DFT results

We ran harmonic transition-state theory on RPBE//rev-vdW-DF2 on the reaction Ru(cyclo[C(CHCH3)CHCHCHCHCH])* → Ru* + cyclo[C(CHCH3)CHCHCHCHCH]* on Ru(10-11) (remark: an adsorbate's ring lies on the surface, and has nearly left its metal; close to its periodic image, so may depend on the cell's size) and found that its log10 of the forward rate constant in s⁻¹ (200 °C) is -0.6, its log10 of the forward rate constant in s⁻¹ (300 °C) is 1.7 and its log10 of the forward rate constant in s⁻¹ (400 °C) is 3.3.

When the reaction Rh(acac)(cod)* + O* → Rh(cyclo[CH2CH2CHCHCH2CHCHCH])(acac)* + OH* on Rh(100) (acac: acetylacetonate, cod: 1,5-cyclooctadiene) is calculated with harmonic transition-state theory on r²SCAN+rVV10//rev-vdW-DF2 (remark: the same calculation in rev-vdW-DF2 missed its lab check on barriers), the log10 of the forward rate constant in s⁻¹ (200 °C, per site at unit coverages) is -1.7, the log10 of the forward rate constant in s⁻¹ (300 °C, per site at unit coverages) is 0.8, the log10 of the forward rate constant in s⁻¹ (400 °C, per site at unit coverages) is 2.6 and the log10 of the backward rate constant in s⁻¹ (300 °C, per site at unit coverages) is -2.2.

We ran harmonic transition-state theory on optB88-vdW//rev-vdW-DF2 on the reaction SiCl3F* → SiCl3* + F* on Ni/Si-terminated NiSi(010) (axes b < a < c) (remark: the same calculation in rev-vdW-DF2 missed its lab check on barriers; only an estimate, as no saddle converged) and found that its log10 of the forward rate constant in s⁻¹ (200 °C) is 8.0, its log10 of the forward rate constant in s⁻¹ (300 °C) is 8.7, its log10 of the forward rate constant in s⁻¹ (400 °C) is 9.2, its log10 of the backward rate constant in s⁻¹ (300 °C, per site at unit coverages) is 0.3 and its log10 of the reaction probability per collision from the gas (300 °C) is -3.5.

When the reaction Ir(C2H4)2(acac)* + H* → Ir(C2H4)2* + Hacac* on Ir(211) (Hacac: acetylacetone (enol), acac: acetylacetonate) is calculated with harmonic transition-state theory on optB88-vdW//rev-vdW-DF2 (remark: the same calculation in rev-vdW-DF2 missed its lab check on barriers; DFT didn't follow the whole path), the log10 of the forward rate constant in s⁻¹ (200 °C, per site at unit coverages) is 4.9, the log10 of the forward rate constant in s⁻¹ (300 °C, per site at unit coverages) is 6.4, the log10 of the forward rate constant in s⁻¹ (400 °C, per site at unit coverages) is 7.4 and the log10 of the backward rate constant in s⁻¹ (300 °C, per site at unit coverages) is -7.4.